r²SCAN+rVV10 predicts that monoclinic La3SnO in C2/m, #12 has a spectral reflectance R(λ) at 450 nm of 42 %, a spectral reflectance R(λ) at 550 nm of 43 %, a spectral reflectance R(λ) at 633 nm of 46 % and a spectral reflectance R(λ) at 650 nm of 46 %.
r²SCAN+rVV10 gives triclinic NbSbF10 in P-1, #2 a B/G of 1.64, a longitudinal speed of sound of 2.64 km/s, a v_t of 1.53 km/s, a mean acoustic wave velocity of 1.69 km/s, a Debye temperature T_D of 208 K and a minimum lattice thermal conductivity κ_min of 0.54 W/m·K.
DFT (r2SCAN) predicts that orthorhombic La2Ga3Sn3 in Pmmm, #47 has a shear modulus μ of 29.6 GPa, an E of 76.1 GPa, a lateral contraction ratio ν of 0.29, a mass per unit volume of 7.03 g/cm³, a hydrostatic bulk modulus of 59.0 GPa and a Ranganathan–Ostoja-Starzewski anisotropy index of 0.50.
DFT (r2SCAN) gives VCrRuAl in F-43m an elastic stiffness constant C11 of 305 GPa, an elastic stiffness constant C12 of 125 GPa and an elastic stiffness constant C44 of 134 GPa.